DFT results

Within r2SCAN+D3(BJ), UH2O4 in Cmce, #64 (remark: without LO-TO splitting) is found to have a highest optical phonon frequency at Γ of 3492 cm⁻¹. the Ru-Ti-Al compound RuTi3Al4 in P4/mmm, #123 was studied in MACE-MPA-0 (machine-learned potential), where its formation energy per atom equals -0.44 eV/atom. the Ca-Mg-Hg-Ga compound Ca2MgHg4Ga3 in P-4m2, #115 was studied in HSE06, where its theoretical E_gap equals 0.00 eV. Within r²SCAN, Nb2GaC in R-3m is found to have a formation energy per atom of -0.55 eV/atom.